Computed values

| compound | space group | case | method | remark | result |
|---|---|---|---|---|---|
| In2AlAs2Sb | #156 | Cd_In (next to 3 As and 1 Sb), 12.5% Cd | MS2 | - | calculated occupied-unoccupied gap 0.000 eV |
| C40 TaSi2 | - | (0001) face, 4.4 Å film | PBE | doubtful: it includes the strain energy of another functional's geometry | surface formation energy 2.23 J/m^2 |
| Ti4InC2Sb | #187 | - | RPBE | - | density of electronic states g(E) within roughly 0.4 eV on either side of the Fermi level 0.517 states/eV per atom |
| Mg8SiGe3 | #221 | - | PBE | - | lattice parameter a 6.397 Å |
| ReFe3 | #194 | - | r²SCAN | - | density of electronic states g(E) within roughly 0.2 eV on either side of the Fermi level 0.867 states/eV per atom |
| Zn5Se2Te3 | #160 | - | PBE | - | directional harmonic mean hole mass ⟨1/mh*⟩⁻¹ 0.195 m₀; G_VRH 23.63 GPa; isotropic Young's modulus in the Voigt–Reuss–Hill (VRH) scheme 60.86 GPa; C11 83.73 GPa; C12 31.40 GPa |
| ZnGa2S4 | - | In_Zn in a sheet, 1 in 4 | PBE+D3 | doubtful: it includes the strain energy of another functional's geometry | substitution energy 0.68 eV |
| Ir3RhAs4I4 | - | 2D sheet | PBE | doubtful | work function 4.61 eV |
| ZnO | F-43m | neutral F interstitial, 32-atom cell, Zn-rich | SevenNet-l3i5+D3(BJ) (machine-learned potential) | - | defect formation energy -0.20 eV |
| PbSi7 | #160 | - | PBEsol | - | density of electronic states g(E) within roughly 0.2 eV on either side of the Fermi level 0.149 states/eV per atom |
| 3R-Ta2CS2 | R-3m | P substituting for S, 1 in 14 | PBE+D3(BJ) | - | density of electronic states g(E) within roughly 0.4 eV on either side of the Fermi level 0.246 states/eV per atom |
| β-Si3N4 | P63/m | C substituting for N (site 2 of 2), 6.25% C | PBEsol | - | lattice parameter a 7.666 Å; c-axis lattice parameter 2.929 Å; doped-site bond distance d_avg, averaged over the 3 nearest neighbours 1.803 Å; relative change in mean atomic volume 1.309 % |
| Zr2Ti3N5 | C2/m | (001) surface, 14.6 Å film | PBEsol | - | density of electronic states g(E) within roughly 0.2 eV on either side of the Fermi level 0.445 states/eV per atom |
| C15b MgCu4Sn | - | Bi_Sn, 1 in 4 | PBE | - | lattice parameter a 7.133 Å; doped-site bond distance d_avg, averaged over the 16 nearest neighbours 3.033 Å; relative change in mean atomic volume 1.650 % |
| epsilon-Ag3Sn | - | - | PBEsol+SOC | - | density of electronic states g(E) within roughly 0.2 eV on either side of the Fermi level 0.275 states/eV per atom |
| CoNiPd2 | Pmm2 | - | r²SCAN | doubtful: it relaxed to a cell whose proportions differ from the given one's by over 8% | magnetic moment 0.85 μB/atom |
| Zn3In2S6 | P3m1 | neutral Zn vacancy (site 3 of 3), 33-atom cell | PBE+D3(BJ) | doubtful: the moment doesn't fit the electron count, so bands are partly filled on this k-mesh | total spin moment ms of the cell 0.815 μB; largest local magnetic moment (spin contribution) 0.048 μB |
| HfZrSi2O8 | #119 | Bi_Si (site 2 of 2), 1 in 6 | PBEsol | - | lattice parameter a 6.614 Å; c-axis lattice parameter 6.134 Å; doped-site bond distance d_avg, averaged over the 4 nearest neighbours 2.054 Å; relative change in mean atomic volume 3.412 % |
| TiSi | #65 | (0 1 0) face, 10.3 Å film | revPBE | - | work function 3.25 eV |
| Zn4TeS3 | #215 | I_Te, 1 in 4 | PBE | - | substitution energy 0.92 eV |
| TiNbSi4 | #38 | V_Si× (site 3 of 4), 30-atom cell | PW91 | - | density of electronic states g(E) within roughly 0.4 eV on either side of the Fermi level 0.332 states/eV per atom |
| BaSrCu4O4 | #119 | - | rSCAN | doubtful: it includes the strain energy of another functional's geometry | formation enthalpy -1.50 eV per atom |
| GaAlAsSb | #160 | Te_As, 1 in 7 | PET-OMAD-S (machine-learned potential) | - | substitution energy 0.22 eV |
| rhombohedral BiFeO3 | - | Fe_Bi×, 30-atom cell | PBE | - | total spin moment ms of the cell 4.999 μB; largest local magnetic moment (spin contribution) 3.868 μB |